freestanding polar orthorhombic (Pmn2_1) HfO2 (011) slab with 5 cation layers, indexed on a 3.4 × 5.1 × 3.8 Å cell, at -3% biaxial strain, bare, faces named by its polarization as cut by r²SCAN+rVV10 (remark: not checked against measurements; the film left that phase as it relaxed, and what it became depends on the search) → mean cation Bader charge in cation layer 1 (counted from the polarization's positive face) 2.62 e, mean cation Bader charge in cation layer 2 (counted from the polarization's positive face) 2.65 e, mean cation Bader charge in cation layer 3 (counted from the polarization's positive face) 2.64 e, mean cation Bader charge in cation layer 4 (counted from the polarization's positive face) 2.65 e, mean cation Bader charge in cation layer 5 (counted from the polarization's positive face) 2.62 e